Simulation summary

| Compound | Symmetry | System | Theory | Machine-learning force field (MLFF) adsorption energy ΔE_ads of S at a geometry relaxed only with the MLFF [eV] |
|---|---|---|---|---|
| Cu7Al3 | C2/m | (510) surface, slab: large | learned potential, on a structure that it relaxed and DFT didn't | -1.46 |